Calculated properties

formula, case, theory, remark, result
densified amorphous SiO2, "one He atom, at one cell's bottleneck, in a ring of 10 Si and 10 O atoms, centred 1.9 Å from the nearest atom of the undisturbed glass, closest contact He to O 2.16 Å", transition-state theory on r²SCAN+rVV10, not checked against measurements; the glass is a bond-switching model; uncertain by an order of magnitude or more; a real film may be far more permeable, "log10 permeability coefficient (mol m⁻¹ s⁻¹ Pa⁻¹) for that cell at 25 °C, dilute gas -22.0; log10 permeability coefficient (mol m⁻¹ s⁻¹ Pa⁻¹) for that cell at 200 °C, dilute gas -18.8; log10 permeability coefficient (mol m⁻¹ s⁻¹ Pa⁻¹) for that cell at 400 °C, dilute gas -17.1; log10 permeability coefficient (mol m⁻¹ s⁻¹ Pa⁻¹) for that cell at 900 °C, dilute gas -15.4"
amorphous SiOCN with 11% H (modelled as Si40O40N18C10H14), "one Ne atom, at one cell's bottleneck, in a ring of 9 Si, 1 C, 3 N and 5 O atoms, centred 2.07 Å from the nearest atom of the undisturbed glass, closest contact Ne to H 2.28 Å", transition-state theory on r²SCAN+rVV10, not checked against measurements; the glass is a bond-switching model; uncertain by an order of magnitude or more; a real film may be far more permeable, "log10 permeability coefficient (mol m⁻¹ s⁻¹ Pa⁻¹) for that cell at 25 °C, dilute gas -19.8; log10 permeability coefficient (mol m⁻¹ s⁻¹ Pa⁻¹) for that cell at 200 °C, dilute gas -17.5; log10 permeability coefficient (mol m⁻¹ s⁻¹ Pa⁻¹) for that cell at 400 °C, dilute gas -16.3"
Si28B24N54C8H10 model of amorphous SiBCN with 8 at.% hydrogen, "one Kr atom, at one cell's bottleneck, in a ring of 3 Si, 4 B, 1 C and 6 N atoms, centred 1.44 Å from the nearest atom of the undisturbed glass, closest contact Kr to H 2.46 Å", transition-state theory on r²SCAN+rVV10, not checked against measurements; the glass is a bond-switching model; bonds of the glass change; may hold only below about 10^5 Pa; uncertain by an order of magnitude or more; a real film may be far more permeable, "log10 permeability coefficient (mol m⁻¹ s⁻¹ Pa⁻¹) for that cell at 25 °C, dilute gas -71.8"
hydrogenated amorphous silicon carbonitride (SiCN:H) with 39% H (modelled as Si36N22C28H54), "one N2 molecule, at one cell's bottleneck, in a ring of 12 Si, 5 C and 7 N atoms, centred 1.42 Å from the nearest atom of the undisturbed glass, closest contact N to H 2.06 Å", transition-state theory on r²SCAN+rVV10, not checked against measurements; the glass is a bond-switching model; uncertain by an order of magnitude or more; a real film may be far more permeable, "log10 permeability coefficient (mol m⁻¹ s⁻¹ Pa⁻¹) for that cell at 25 °C, dilute gas -40.6; log10 permeability coefficient (mol m⁻¹ s⁻¹ Pa⁻¹) for that cell at 200 °C, dilute gas -31.3; log10 permeability coefficient (mol m⁻¹ s⁻¹ Pa⁻¹) for that cell at 400 °C, dilute gas -26.5"